Computed values

Within HSE06, wurtzite AlN with 4.17% Ca and 2.08% Ta on the cation sublattice (stress-free, one quasi-random Al45Ca2TaN48 cell) is found to have a piezoelectrically stiffened longitudinal sound velocity along the c axis of 10.26 km/s.
Within r²SCAN+rVV10, wurtzite GaN with La on 33.3% of the cation sites ((0001) film at -2% biaxial strain, one quasi-random Ga32La16N48 cell) (remark: not checked against measurements) is found to have a piezoelectrically stiffened longitudinal sound velocity along the c axis of 5.91 km/s.
Within HSE06, wurtzite AlN with 16.7% Mg and 16.7% Ti on the cation sublattice (stress-free, one quasi-random Al32Mg8Ti8N48 cell) is found to have a piezoelectrically stiffened longitudinal sound velocity along the c axis of 9.39 km/s.
indium-doped wurtzite GaN (16.7% of cation sites) ((0001) film at +3% biaxial strain, one quasi-random Ga40In8N48 cell) was studied in PBEsol (remark: not checked against measurements), where its piezoelectrically stiffened longitudinal sound velocity along the c axis equals 7.07 km/s.
Within HSE06, wurtzite Zn0.67Mg0.33O with Y on 12.5% of the cation sites and compensating vacancies on 6.25% of the cation sites (stress-free, one quasi-random Zn23Mg16Y6O48 cell) (remark: not checked against measurements) is found to have a piezoelectrically stiffened longitudinal sound velocity along the c axis of 6.04 km/s.
gallium-doped wurtzite Al0.67Sc0.33N (8.33% of cation sites) ((0001) film at +1% biaxial strain, one quasi-random Al28Sc16Ga4N48 cell) was studied in LDA (remark: not checked against measurements), where its piezoelectrically stiffened longitudinal sound velocity along the c axis equals 8.13 km/s.
boron-doped wurtzite Ga0.75Sc0.25N (8.33% of cation sites) (stress-free, one quasi-random Ga32Sc12B4N48 cell) was studied in PBEsol (remark: not checked against measurements), where its piezoelectrically stiffened longitudinal sound velocity along the c axis equals 7.30 km/s.
Within r²SCAN+rVV10, wurtzite GaN with 25% Zn and 25% Si on the cation sublattice (stress-free, one quasi-random Ga24Zn12Si12N48 cell) (remark: not checked against measurements) is found to have a piezoelectrically stiffened longitudinal sound velocity along the c axis of 8.58 km/s.
wurtzite AlN with 8.33% Zn and 8.33% Zr on the cation sublattice (stress-free, one quasi-random Al40Zn4Zr4N48 cell) was studied in LDA, where its piezoelectrically stiffened longitudinal sound velocity along the c axis equals 9.45 km/s.
wurtzite AlN with 8.33% Mg and 8.33% Zr on the cation sublattice ((0001) film at 0% biaxial strain, one quasi-random Al40Mg4Zr4N48 cell) was studied in r²SCAN+rVV10 (remark: not checked against measurements), where its piezoelectrically stiffened longitudinal sound velocity along the c axis equals 9.86 km/s.
wurtzite ZnO with 4.17% uncompensated vacancies on the oxygen sublattice (stress-free, Zn48O46 cell) was studied in PBEsol (remark: not checked against measurements), where its piezoelectrically stiffened longitudinal sound velocity along the c axis equals 6.04 km/s.
Within r²SCAN+rVV10, wurtzite AlN with 8.33% Zn and 8.33% Zr on the cation sublattice ((0001) film at -3% biaxial strain, one quasi-random Al40Zn4Zr4N48 cell) (remark: not checked against measurements) is found to have a piezoelectrically stiffened longitudinal sound velocity along the c axis of 10.28 km/s.
Within LDA, wurtzite AlN with 8.33% Mg and 8.33% Ti on the cation sublattice ((0001) film at -3% biaxial strain, one quasi-random Al40Mg4Ti4N48 cell) (remark: not checked against measurements) is found to have a piezoelectrically stiffened longitudinal sound velocity along the c axis of 10.76 km/s.
wurtzite GaN with Ca on 8.33% of the cation sites and Si on 8.33% of the cation sites ((0001) film at -2% biaxial strain, one quasi-random Ga40Ca4Si4N48 cell) was studied in r2SCAN (remark: not checked against measurements), where its piezoelectrically stiffened longitudinal sound velocity along the c axis equals 8.14 km/s.
Within r2SCAN, wurtzite ZnO with 25% Li and 25% In on the cation sublattice (stress-free, one quasi-random Zn24Li12In12O48 cell) (remark: not checked against measurements) is found to have a piezoelectrically stiffened longitudinal sound velocity along the c axis of 4.94 km/s.
lanthanum-doped wurtzite Al0.83Sc0.17N (2.08% of cation sites) (stress-free, one quasi-random Al39Sc8LaN48 cell) was studied in r2SCAN, where its piezoelectrically stiffened longitudinal sound velocity along the c axis equals 9.60 km/s.
scandium-doped wurtzite GaN (16.7% of cation sites) (stress-free, one quasi-random Ga40Sc8N48 cell) was studied in PBEsol (remark: not checked against measurements), where its piezoelectrically stiffened longitudinal sound velocity along the c axis equals 7.40 km/s.
Within r²SCAN+rVV10, wurtzite AlN with Mg on 8.33% of the cation sites and Hf on 8.33% of the cation sites ((0001) film at +2% biaxial strain, one quasi-random Al40Mg4Hf4N48 cell) (remark: not checked against measurements) is found to have a piezoelectrically stiffened longitudinal sound velocity along the c axis of 8.75 km/s.
Within r2SCAN, wurtzite AlN with Lu on 33.3% of the cation sites ((0001) film at +3% biaxial strain, one quasi-random Al32Lu16N48 cell) (remark: not checked against measurements) is found to have a piezoelectrically stiffened longitudinal sound velocity along the c axis of 6.44 km/s.
wurtzite GaN with 33.3% Ca and 16.7% Nb on the cation sublattice (stress-free, one quasi-random Ga24Ca16Nb8N48 cell) was studied in PBEsol (remark: not checked against measurements), where its piezoelectrically stiffened longitudinal sound velocity along the c axis equals 4.87 km/s.
magnesium-doped wurtzite ZnO (25% of cation sites) (stress-free, one quasi-random Zn36Mg12O48 cell) was studied in HSE06 (remark: not checked against measurements), where its piezoelectrically stiffened longitudinal sound velocity along the c axis equals 6.74 km/s.
aluminum-doped wurtzite Ga0.75Sc0.25N (33.3% of cation sites) (stress-free, one quasi-random Ga20Al16Sc12N48 cell) was studied in PBEsol (remark: not checked against measurements), where its piezoelectrically stiffened longitudinal sound velocity along the c axis equals 7.82 km/s.
wurtzite AlN with 8.33% Ca and 8.33% Zr on the cation sublattice ((0001) film at +3% biaxial strain, one quasi-random Al40Ca4Zr4N48 cell) was studied in LDA (remark: not checked against measurements), where its piezoelectrically stiffened longitudinal sound velocity along the c axis equals 8.77 km/s.
Within r²SCAN+rVV10, yttrium-doped wurtzite Al0.67Sc0.33N (16.7% of cation sites) ((0001) film at -1% biaxial strain, one quasi-random Al24Sc16Y8N48 cell) (remark: not checked against measurements) is found to have a piezoelectrically stiffened longitudinal sound velocity along the c axis of 7.86 km/s.
w-GaN:Sc with Sc at 16.7% of cation sites, located in every other (0001) cation plane (stress-free, Ga40Sc8N48 cell) was studied in HSE06 (remark: not checked against measurements), where its piezoelectrically stiffened longitudinal sound velocity along the c axis equals 7.73 km/s.
wurtzite AlN with O on 6.25% of the anion sites and compensating vacancies on 2.08% of the cation sites (stress-free, Al47N45O3 cell) was studied in PBEsol, where its piezoelectrically stiffened longitudinal sound velocity along the c axis equals 10.60 km/s.
Within r2SCAN, wurtzite ZnO with 4.17% Na and 4.17% Sc on the cation sublattice (stress-free, one quasi-random Zn44Na2Sc2O48 cell) (remark: not checked against measurements) is found to have a piezoelectrically stiffened longitudinal sound velocity along the c axis of 6.28 km/s.
scandium-doped wurtzite AlN (37.5% of cation sites) (stress-free, one quasi-random Al30Sc18N48 cell) was studied in r²SCAN+rVV10, where its piezoelectrically stiffened longitudinal sound velocity along the c axis equals 8.56 km/s.
wurtzite GaN with La on 16.7% of the cation sites ((0001) film at -2% biaxial strain, one quasi-random Ga40La8N48 cell) was studied in r²SCAN+rVV10 (remark: not checked against measurements), where its piezoelectrically stiffened longitudinal sound velocity along the c axis equals 7.00 km/s.
Within LDA, wurtzite Al0.75Sc0.25N with As on 4.17% of the anion sites (stress-free, one quasi-random Al36Sc12N46As2 cell) is found to have a piezoelectrically stiffened longitudinal sound velocity along the c axis of 9.10 km/s.
Within r2SCAN, wurtzite AlN with 16.7% In and 16.7% Gd on the cation sublattice (stress-free, one quasi-random Al32In8Gd8N48 cell) is found to have a piezoelectrically stiffened longitudinal sound velocity along the c axis of 7.60 km/s.
Within r2SCAN, lanthanum-doped wurtzite Al0.75Sc0.25N (4.17% of cation sites) (stress-free, one quasi-random Al34Sc12La2N48 cell) is found to have a piezoelectrically stiffened longitudinal sound velocity along the c axis of 8.96 km/s.